* tetragonal AlCu2Y3 in P4/mmm, no. 123, (1 1 0) face, film thickness 7.3 Å: PBEsol work function 3.4 eV
* tetragonal AgAuSc in I4mm, no. 107, (1 1 0) face, film thickness 9.9 Å: HSE06 work function 4.1 eV
* tetragonal Pd2YGe2 in I4/mmm, no. 139, (1 0 0) face, film thickness 4.2 Å: r2SCAN+SOC work function 4.5 eV
* tetragonal AgYCa2 in P4mm, no. 99, (1 1 0) face, film thickness 10.3 Å: r2SCAN+SOC work function 2.9 eV
* rhombohedral Hf4C3 in R-3m, no. 166, (11-20) face, film thickness 8.2 Å: r2SCAN+SOC work function 3.3 eV
* rhombohedral Mo2C in R-3m, no. 166, (11-20) face, film thickness 7.4 Å: PBEsol work function 4.1 eV [expt.: Mo2C (phase not stated): work function 4.74 eV]
* rhombohedral La2SbSe in R-3m, no. 166, (11-20) face, film thickness 11.1 Å: TM work function 2.9 eV
* MnNiSn in F-43m, (110) surface, 10.2 Å film: MS-B86bl work function 4.2 eV
* rhombohedral In2Au4Sb in R-3m, no. 166, (0001) face, film thickness 13.2 Å: PBEsol work function 4.4 eV
* Mg2LaZn2 in I4/mmm, (100) surface, 8.6 Å film: rMS-RPBEl work function 3.2 eV
* LaScP2 in R-3m, (11-20) surface, 11.9 Å film: HSE03 work function 3.7 eV
* FeNi2 in Cmcm, (001) surface, 5.2 Å film: HISS (remark: doubtful: the cells may be in different spin or electronic states, so their differences needn't come from the stated change) work function 4.0 eV
* AuAg4Sn in Amm2, (110) surface, 7.7 Å film: PBEsol (remark: doubtful: the cells may differ in a second way, such as a distortion that only some of them made, so their differences needn't come from the stated change) work function 4.6 eV
* monoclinic Cu2Au5 in C2/c, no. 15, (0 0 1) face, film thickness 10.8 Å: HSE06 (remark: doubtful: the cells may differ in a second way, such as a distortion that only some of them made, so their differences needn't come from the stated change) work function 4.9 eV
* BSe, substitutional C on the B site in a sheet, 1 out of 32: PBEsol work function 3.4 eV
* monoclinic Nb2LaO6 in C2/m, no. 12, (1 1 0) face, film thickness 11.0 Å: BEEF-vdW work function 3.6 eV
* tetragonal RhFeBaAs2 in I-4m2, no. 119, (1 0 0) face, film thickness 4.0 Å: HSE12 (remark: doubtful) work function 4.3 eV
* TiTa2Ru4Al in R-3m, (11-20) surface, 8.7 Å film: r2SCAN+SOC work function 4.6 eV
* tetragonal TaBa2S2Se2 in I4/mmm, no. 139, (1 0 0) face, film thickness 9.5 Å: HSE06 (remark: doubtful) work function 3.1 eV
* hexagonal Mn3Ta2Si in P63/mmc, no. 194, (10-10) face, film thickness 4.2 Å: HISS (remark: doubtful) work function 4.2 eV
* tetragonal GaRh2CaSi in I4mm, no. 107, (1 0 0) face, film thickness 6.2 Å: r2SCAN+D3(BJ) work function 4.1 eV
* monoclinic W3Zr3N4 in C2, no. 5, (1 0 0) face, film thickness 11.8 Å: r²SCAN work function 3.3 eV
* cubic CoIrSc2 in Fm-3m, no. 225, (1 1 0) face, film thickness 8.9 Å: r²SCAN work function 4.1 eV
* Al2MnGe, (001)-cut slab, approximately 8 Å thick, indexed in the ordered unit cell, with Tl on the outermost Al sites: BEEF-vdW work function 3.9 eV
* tetragonal Nb2TaGe2 in P4/mbm, no. 127, (1 0 1) face, film thickness 9.4 Å: r²SCAN work function 4.0 eV
* cubic AlCo3 in Fm-3m, no. 225, (1 1 0) face, film thickness 5.9 Å: HISS (remark: doubtful) work function 4.4 eV
* HfNAt, substitutional C on the N site in a sheet, 1 out of 8: LDA (remark: doubtful) work function 5.3 eV
* MgNbCo2, (110) film, about 11 Å thick, with In for the outermost Mg: PBEsol work function 4.4 eV
* IrLa2Ge, (100)-cut slab, approximately 11 Å thick, indexed in the ordered unit cell, with Sc on the outermost La sites: vdW-DF3-opt2 work function 3.6 eV
* tetragonal Cu2AgMg3 in P4/mmm, no. 123, (1 1 0) face, film thickness 6.6 Å: TASK work function 3.7 eV
* hexagonal Bi2ZnSc6 in P-62m, no. 189, (10-10) face, film thickness 20.2 Å: r2SCAN+D3(BJ)-ATM+SOC work function 3.4 eV
* tetragonal Nb5S2 in I4/mmm, no. 139, (1 1 0) face, film thickness 9.5 Å: PBEsol work function 4.2 eV